Calculated properties

amorphous oxide with a metal composition of In:Ga:Zn = 1:3:2, Ga atom (bonded to 5 O at 1.86 to 2.23 Å), quenched sample no. 5, free of defects / HSE06 on r2SCAN geometries (remark: such values missed their lab check; a learned potential made the glass) / ⁷¹Ga C_Q: -14.8 MHz
amorphous InGaZnO4 quenched at 270 K/ps, O atom (bonded to 2 In and 2 Zn; 3.45 Å from the defect) at an O vacancy (charge 0; the missing O was bonded to 1 In, 1 Ga and 2 Zn; nearest metals Zn at 1.8 Å, Ga at 1.9 Å, In at 2.0 Å, Zn at 2.5 Å and Zn at 3.7 Å) / HSE06 on r2SCAN geometries (remark: such values missed their lab check; a learned potential made the glass; the sign means little, as η is near 1) / nuclear quadrupole coupling constant C_Q of ¹⁷O: 3.44 MHz
Hf2PdH2 in I4/mmm, no. 139, r2SCAN lattice parameters and atomic positions / PBEsol + Boltzmann transport with a constant mean free path (remark: the same calculation in r2SCAN missed its lab check; a component's sign depends on the scattering that is assumed) / normal Hall coefficient at 295 K (low field along a, negative for n-type conduction): -1.17 ×10⁻¹⁰ m³/C / low-field ordinary Hall coefficient RH at 295 K for B ∥ c: -0.403 ×10⁻¹⁰ m³/C / direction-averaged ordinary low-field Hall coefficient RH at 295 K (negative for electrons): -0.912 ×10⁻¹⁰ m³/C
carbon (C) in Fd-3m, no. 227, pulled along [111] under a steady isostatic pressure of 8 GPa, otherwise free to deform, stress and strain zeroed after pressurization / RPBE (remark: not checked against measurements) / tensile σ_ideal (first true-stress peak): 87.0 GPa / critical engineering strain εc at peak tensile stress: 13.1 %
MeOH adsorbed on bare cubic TaN(100), distorted, coverage 0.65 per nm², intact / RPBE (remark: the thin slab distorts; the surface is metastable, as it has a lower form) / min. d(O–Ta), adsorbate O to surface Ta: 2.34 angstrom
iridium (Ir), complex formed by a single vacancy and a substitutional cobalt atom, in the lowest-lying minimum on its diffusion path / RPBE (remark: the same calculation in PBEsol missed its lab check) / lowest principal value of the force dipole tensor (positive when it dilates the crystal): -17.0 eV / intermediate eigenvalue of the elastic dipole tensor (positive for lattice expansion): -16.8 eV / largest eigenvalue of the defect force-dipole tensor (positive when the defect expands the lattice): -15.6 eV
gas-phase reaction Zn(acac)2(NMe3) → Zn(acac)2 + NMe3, acac: acetylacetonato / a collision-limit estimate on r2SCAN-D4//PBE0-D3(BJ) (remark: not checked against measurements; at the collision or kT/h limit) / log10 k∞ (s⁻¹), upper bound, 300 °C: 13.1
bare Cu(111) vs. methylated a-SiO2 as a SiOCH model (2.8 nm⁻² Si-CH3, 1.4 nm⁻² OH), initial uptake of tricarbonyl(2,3-dimethylbutadiene)ruthenium after the inhibitor acetic acid (100 Pa; a full layer wherever it stays), p_precursor = 10 Pa / transition-state theory on optB88-vdW//r2SCAN+rVV10 (no better than guessing on published processes) (remark: r2SCAN+rVV10 missed its lab check on sticking probabilities; first steps on ideal surfaces, not a film's selectivity; one patch of a glass that a learned potential made; the slab may have a lower form; this approach missed its lab check on selectivity; uptake on Cu(111) is rough; uptake on SiOCH may be too high) / log10 of the uptake selectivity for Cu(111) over SiOCH (ratio of rates) at 150 °C: -8.1 / log10 of the uptake selectivity for Cu(111) over SiOCH (ratio of rates) at 250 °C: -6.9 / log10 of the uptake selectivity for Cu(111) over SiOCH (ratio of rates) at 350 °C: -6.1
Si(100)-(2×1) with H-Si-Si-H surface dimers, reaction Si-H* + SiMe3(NMe2) → Si-SiMe3* + HNMe2 (ligand exchange on a hydrogen-ended surface), slab model with a 1.18 nm² lateral cell / HSE06-D3(BJ)//r2SCAN+rVV10 (remark: not checked against measurements) / activation energy from the adsorbed state: 1.09 eV / ETS − E(separated reactants): 0.53 eV / reverse barrier height with respect to the products in their adsorbed state: 1.02 eV / energetic span of the reaction path, desorption included (largest rise from any state to a later one): 1.09 eV
copper (Cu) in Fm-3m, no. 225, selenium on a copper site at a coherent twin boundary (CTB) on (111) / r2SCAN meta-GGA (remark: this method missed its lab check) / change in fault energy per 1% of sites, estimated for a dilute random solid solution: -6.1 mJ/m²
amorphous-phase HfO2, one Ne atom, one amorphous cell, at its Hf5O5 ring bottleneck, nearest atom 0.82 Å from the center in the gas-free matrix, minimum penetrant–matrix distance Ne–O 2.18 Å / transition-state theory on r2SCAN+rVV10 (remark: not checked against measurements; a learned potential made the glass; bonds of the glass change; uncertain by an order of magnitude or more; a real film may be far more permeable) / decimal logarithm of the permeability P (mol m⁻¹ s⁻¹ Pa⁻¹) of that simulation cell in the dilute-gas limit at 25 °C: -48.8 / decimal logarithm of the permeability P (mol m⁻¹ s⁻¹ Pa⁻¹) of that simulation cell in the dilute-gas limit at 200 °C: -35.9 / decimal logarithm of the permeability P (mol m⁻¹ s⁻¹ Pa⁻¹) of that simulation cell in the dilute-gas limit at 400 °C: -29.4
cadmium(II) telluride (CdTe) in F-43m, no. 216, tensile axis ∥ [100], all other σij = 0 / r2SCAN meta-GGA (remark: past the first instability in r2SCAN) / lateral strain normal to both the tensile axis and [010] at 32.5% elongation: -9.1 % / lateral strain normal to both the tensile axis and [010] at 35% elongation: -9.5 % / lateral strain normal to both the tensile axis and [010] at 37.5% elongation: -9.8 % / lateral strain normal to both the tensile axis and [010] at 40% elongation: -10.2 % / lateral strain normal to both the tensile axis and [010] at 42.5% elongation: -11.0 % / lateral strain normal to both the tensile axis and [010] at 45% elongation: -11.8 %